Computed values

[HSE06 on r²SCAN geometries] amorphous InGaZnO4 of low density (5.24 g/cm³), In atom (bonded to 5 O; 3.99 Å from the defect) at interstitial H (charge -1; as a hydroxyl; nearest metals Zn at 2.7 Å, In at 2.8 Å, Ga at 2.8 Å, In at 3.0 Å and Zn at 3.1 Å) (remark: such values missed their lab check, which had only other elements; a learned potential made the glass; metals trap two of the electrons, and in HSE06 such forms are almost never as stable as charge +1; includes a lasting rearrangement of the glass; the sign means little, as η is near 1): indium-115 quadrupolar coupling C_Q = -196 MHz